Simulation summary

rev-vdW-DF2//r2SCAN+rVV10 predicts that the reaction Si-H* + BCl3 → Si-Cl* + BHCl2 on Si$_{0.5}$Ge$_{0.5}$(100)-(2×1):H (1 H per dimer atom) (1.22 nm² periodic slab model) (remark: r2SCAN+rVV10 missed its lab check on barriers; one random arrangement of the alloy) has an activation barrier from the adsorbed state of 0.52 eV and a saddle-point energy relative to the isolated reactants of 0.25 eV.
r2SCAN+rVV10 predicts that the reaction RuCpEt(CO)2 → Ru(C5H5)(CO)2* + Et* (RuCpEt(CO)2 = dicarbonyl(cyclopentadienyl)(ethyl)ruthenium) on clean Mo(110) surface (1.12 nm² periodic slab model) (remark: this method missed its lab check on barriers) has an activation barrier from the adsorbed state of 0.52 eV and a saddle-point energy relative to the isolated reactants of -3.79 eV.
ωB97M-V//r2SCAN+rVV10 gives the reaction Hf(NMe2)3* → Hf(NMe2)2* + NMe2* (further dissociation; following Hf(NMe2)4 → Hf(NMe2)3* + NMe2*; the grafted Hf is bonded to one N of the surface) on bare β-Si3N4(0001) (1.50 nm² cell) (remark: not checked against measurements; a lower path may exist; other bonds change too) an activation energy from the start of the reaction path of 4.12 eV, a reverse barrier of 2.66 eV and a ΔE‡_overall, largest rise from any state to a subsequent one of 4.12 eV.
r2SCAN+rVV10 predicts that the etch step (*O)3SiF + COF2(g) → (*O)2SiF2 + *OCOF (COF2 breaking the Si-O back bond) on amorphous SiO$_{2}$ surface with a coverage of 4.1 OH/nm² (Si site with initial bond lengths Si-F 1.58 Å and Si-O 1.60, 1.61, 1.63 Å, breaking the 1.63 Å bond, 1.45 nm² cell) (remark: this method missed its lab check on barriers; one patch of a glass that a learned potential made; one site of one small amorphous model; the reference surface relaxed to a lower form; the surface is metastable, as it has a lower form) has an activation energy from the adsorbed state of 1.86 eV, a ΔE$_{TS}$ vs. isolated reactants of 1.35 eV, a reverse barrier of 3.11 eV and an effective activation energy E$_{a}$,eff (greatest rise from any state to any later state) of 1.86 eV.